AlMo (Cmmm) was studied in DFT (r2SCAN), where its DOS within ~0.2 eV of EF equals 0.528 states/eV per atom, its Fermi velocity averaged over the Fermi surface equals 7.030 10⁵ m/s, its Hill shear modulus equals 89.17 GPa, its E_VRH equals 231.5 GPa, its isotropic Poisson ratio (VRH) equals 0.298 and its polycrystalline longitudinal sound velocity equals 6.775 km/s.

Nb3Zn2In (P4/mmm) was studied in r2SCAN-L, where its DOS within ~0.2 eV of EF equals 0.498 states/eV per atom.

Within WC, LaSc (P4/nmm) is found to have a DOS within ~0.2 eV of EF of 1.818 states/eV per atom.

Within vdW-DF-cx, Hf4Mn (I4/m) is found to have a DOS within ~0.2 eV of EF of 0.961 states/eV per atom.

CoGaPdTi (I-4m2) (at 4 GPa) was studied in LAK, where its DOS within ~0.2 eV of EF equals 0.243 states/eV per atom and its Fermi velocity averaged over the Fermi surface equals 2.464 10⁵ m/s.

Within DFT (r2SCAN), B33 NiTi (Cmcm) is found to have a DOS within ~0.2 eV of EF of 0.490 states/eV per atom and a Fermi velocity averaged over the Fermi surface of 2.742 10⁵ m/s.

Within DFT-PBEsol, MgScZn2 (Fm-3m) is found to have a DOS within ~0.2 eV of EF of 0.362 states/eV per atom, a Fermi velocity averaged over the Fermi surface of 7.039 10⁵ m/s, a polarization-averaged intraband plasma energy of 5.522 eV and an orientationally averaged ρλ figure of merit of 12.25 10⁻¹⁶ Ω m².

Within DFT (r2SCAN), Nb2V2CN3 (Pm) is found to have a DOS within ~0.2 eV of EF of 0.493 states/eV per atom.

Within SCAN, γ-CuTi (shear strain of +4.5% between the [100] and [001] directions) is found to have a DOS within ~0.2 eV of EF of 0.568 states/eV per atom and a Fermi velocity averaged over the Fermi surface of 3.838 10⁵ m/s.

Within rVV10, 1T-tantalum disulfide (biaxial ε∥ = -1.2%, (0001) plane) is found to have a DOS within ~0.2 eV of EF of 0.500 states/eV per atom, a Fermi velocity averaged over the Fermi surface of 5.241 10⁵ m/s, an energy relative to the unstrained structure of 3.258 meV per atom and a mean in-plane stress σ∥ (positive = tensile) of -2.278 GPa.

Within optB86b-vdW+SOC, CrNTi2 (R-3m) (using the Zr2CrN cell parameters) is found to have a DOS within ~0.2 eV of EF of 1.167 states/eV per atom, a maximum local spin moment of 3.811 Bohr magnetons and a largest magnitude of the atomic orbital moment μL of 0.023 Bohr magnetons.

Within LDA (VWN), MnP-type tungsten phosphide is found to have a DOS within ~0.2 eV of EF of 0.401 states/eV per atom.

Within HSEsol, Al2Ru3Ti (Cmmm) is found to have a DOS within ~0.2 eV of EF of 0.439 states/eV per atom.

Within DFT (LDA), N4ScZr3 (Cmmm) is found to have a DOS within ~0.2 eV of EF of 0.290 states/eV per atom.

Hf2MnIr (Fm-3m) was studied in r2SCAN-L, where its DOS within ~0.2 eV of EF equals 0.192 states/eV per atom.

C3NZr4 (P4/mmm) was studied in rSCAN, where its DOS within ~0.2 eV of EF equals 0.193 states/eV per atom.

AgCoSn4 (P4/mmm) was studied in mBEEF, where its DOS within ~0.2 eV of EF equals 0.475 states/eV per atom.

Within DFT (r2SCAN), B2BaRh2 (I4/mmm) is found to have a DOS within ~0.2 eV of EF of 0.235 states/eV per atom, a polarization-averaged intraband plasma energy of 3.083 eV, a free-carrier plasma energy in the ab plane of 3.390 eV, a bare c-axis plasma frequency ωp,c of 2.353 eV, an orientationally averaged ρλ figure of merit of 29.27 10⁻¹⁶ Ω m² and a bulk resistivity × MFP, basal plane of 24.77 10⁻¹⁶ Ω m².

Within BEEF-vdW, Cr5Pb (Cmmm) (on the lattice of V5Pb) (remark: doubtful) is found to have a DOS within ~0.2 eV of EF of 0.835 states/eV per atom, a spin polarisation of the electronic states near the Fermi level of -21.79 % and a maximum local spin moment of 2.530 Bohr magnetons.

Within DFT (r2SCAN), Zr4PdPt (P4/mmm) is found to have a DOS within ~0.2 eV of EF of 0.561 states/eV per atom.

Within DFT (LDA), Mo2V3 (R-3m) (-2.25% axial strain in the [0001] direction) is found to have a DOS within ~0.2 eV of EF of 0.855 states/eV per atom, an energy relative to the unstrained structure of 2.907 meV per atom and a uniaxial stress σ (positive in tension) of -2.567 GPa.

Within DFT (LDA), GeSbTe3 (P2_1/m) (at 2 GPa) (remark: doubtful) is found to have a DOS within ~0.2 eV of EF of 0.546 states/eV per atom.

MgPd6Y (P4/mmm) was studied in SOGGA, where its DOS within ~0.2 eV of EF equals 0.927 states/eV per atom.

Within DFT-PBEsol, AgCuSn (P-6m2) (using the AgCuGa cell parameters) is found to have a DOS within ~0.2 eV of EF of 0.229 states/eV per atom and a Fermi velocity averaged over the Fermi surface of 9.150 10⁵ m/s.

Within TM, ScAg2Zn (Fm-3m) is found to have a DOS within ~0.2 eV of EF of 0.593 states/eV per atom and a Fermi velocity averaged over the Fermi surface of 5.205 10⁵ m/s.

Within SCAN, B11 AgTi ([110] axis strained by +2.4%, remaining dimensions unchanged) is found to have a DOS within ~0.2 eV of EF of 0.384 states/eV per atom, a Fermi velocity averaged over the Fermi surface of 4.563 10⁵ m/s, an energy relative to the unstrained structure of 5.344 meV per atom and a uniaxial stress σ (positive in tension) of 4.202 GPa.

Ag2PdPt5 (Immm) (-1.6% axial strain in the [001] direction) was studied in DFT-PBEsol, where its DOS within ~0.2 eV of EF equals 0.970 states/eV per atom, its energy relative to the unstrained structure equals 1.828 meV per atom and its uniaxial stress σ (positive in tension) equals -2.287 GPa.

Sc3Ga4Si2 (P-62m) was studied in r2SCAN+SOC, where its DOS within ~0.2 eV of EF equals 0.383 states/eV per atom.

Lu2N2Zr (R-3m) was studied in HSE06+D3(BJ), where its DOS within ~0.2 eV of EF equals 0.375 states/eV per atom.

Within DFT (r2SCAN), MoNb2TaV2 (Cmmm) is found to have a DOS within ~0.2 eV of EF of 1.310 states/eV per atom.

BaPdSn (P63/mmc) was studied in LDA (VWN), where its DOS within ~0.2 eV of EF equals 1.048 states/eV per atom.

Within N12, YCuMnGe2 (I-4m2) is found to have a DOS within ~0.2 eV of EF of 0.598 states/eV per atom, a spin polarisation of the electronic states near the Fermi level of -14.60 % and a maximum local spin moment of 2.589 Bohr magnetons.